When a free-standing (011) film of 8 cation layers cut from polar orthorhombic (Pca21) HfO2 (polar axis c, with 1 × (O replaced by N on the positive face and H⁺ added on the negative face) per 37 Å² cell) is calculated with r2SCAN+rVV10 (remark: not checked against measurements), the change from the bulk in the spacing between cation layers 7 and 8 (counted from the polarization's positive face) is -9.8 %.
We ran r2SCAN+rVV10 on a freestanding (110)-oriented ZrO2 thin film 8 cation layers thick, cut from the ferroelectric orthorhombic Pca2_1 phase (top and bottom surfaces each losing 3 O per 37 Å² cell and gaining 2 F per O lost, polar direction c) (remark: not checked against measurements; it may have no barrier to the lower form; only metastable) and found that its change from the bulk in the spacing between cation layers 7 and 8 (counted from the face with the higher vacuum level) is 4.5 %.